Simulation summary

compound & case & method & remark & Hf 4f7/2 binding energy shift relative to the substrate peak [eV] & initial-state contribution to the Hf 4f7/2 core-level shift relative to the substrate peak [eV] & Hf 4f7/2 final-state shift vs. the substrate line [eV] \\
\hline
hydroxylated (001) surface of monoclinic HfO$_{2}$ with 7.6 bridging OH groups per nm² & Hf atom (in Cl2Hf; bonded to 2 Cl, and to 3 O of the surface) of the adsorbed product of the step O-H* + O-HfCl3* → (O)2HfCl2* + HCl (earlier: HfCl4 binds at O-H and loses Cl as HCl), surface concentration Γ = 0.95 nm⁻² & r2SCAN ΔSCF on r2SCAN+rVV10 geometries & its lab check passed, but had no case like this; the product may have lower forms; less sure for a transition metal in a compound & 0.24 & -0.02 & 0.26 \\